Computed values

[DFT-r2SCAN] amorphous InGaZnO4 generated with a cooling rate of 270 K/ps, Zn atom (neighbours O at 1.99, 2.00, 2.05 and 2.05 Å; nearest metal Zn at 2.94 Å), non-defective cell, melt-quench realization 4 (remark: not checked against measurements; a learned potential made the glass): Zn 1s binding energy shift in the initial-state approximation, relative to the Zn mean in the pristine film = 0.02 eV